Calculated properties

CsK2AsO4 (I-42m), (100) surface, 15.9 Å film by DFT-r2SCAN => electron affinity 1.67 eV
(001) SnIn₂O₅ surface (Cmcm), t_film = 10.5 Å by DFT-PBEsol => electron affinity 5.70 eV
(100) SrKBr₃ surface (Cmcm), t_film = 8.8 Å by HISS+SOC => electron affinity 2.26 eV
(010) RuSbAs surface (P2₁/c), t_film = 12.8 Å by DFT-r2SCAN => electron affinity 4.80 eV
(100) Cd₄PbTe₅ surface (Imm2), t_film = 9.2 Å by DFT-PBEsol => electron affinity 3.65 eV
(112̄0) ordered Cd₀.₅Hg₀.₅S₀.₂₅Se₀.₇₅ surface (P3m1), t_film = 10.7 Å by DFT-PBEsol => electron affinity 4.65 eV
(112̄0) CuGeAsS surface (R3m), t_film = 9.6 Å by optB86b-vdW => electron affinity 4.83 eV
(100) MgSr₂Sb₂ surface (Cmc2₁), t_film = 4.7 Å by DFT-r2SCAN => electron affinity 2.97 eV
(100) TaZrN₃ surface (Pnma), t_film = 11.4 Å by DFT (LDA) => electron affinity 5.29 eV
SnHfSSe₃ (Pm), 2D sheet, 2 monolayers by r2SCAN+rVV10 => electron affinity 6.20 eV
(100) VCuK₂Se₄ surface (Fddd), t_film = 4.2 Å by DFT-PBEsol => electron affinity 3.80 eV
(110) ScSeS surface (C2/m), t_film = 14.5 Å by HSEsol => electron affinity 3.30 eV
(112̄0) TlCsO₂ surface (R3̄m), t_film = 7.1 Å by DFT-HSE06 => electron affinity 1.94 eV
(100) ordered Mg₀.₈Zn₀.₂Se surface (I4̄m2), t_film = 8.3 Å by DFT-HSE06 => electron affinity 3.25 eV
(010) SnSi₈C surface (Cm), t_film = 3.7 Å by SCAN => electron affinity 4.40 eV
(100) Hg₂CdS₃ surface (Cmc2₁), t_film = 18.6 Å by DFT-PBEsol => electron affinity 4.97 eV